Crystal & Symmetry & Functional & Result \\
\hline
Li₇VF₉ & Cm & r2SCAN+U & density 2.92 g/cm³; energy above competing phases 44 meV/atom \\
PH4Cl & P4/nmm & r2SCAN+D4 & density 1.70 g/cm³; energy above competing phases -92 meV/atom \\
Li5Mg3MoO8F & R3 & DFT-r2SCAN & density 3.58 g/cm³; cohesive energy 4.92 eV/atom \\
FeGa₂S₄ & I4̄2m & r2SCAN+rVV10 & density 3.73 g/cm³; energy above competing phases -15 meV/atom; cohesive energy 4.08 eV/atom \\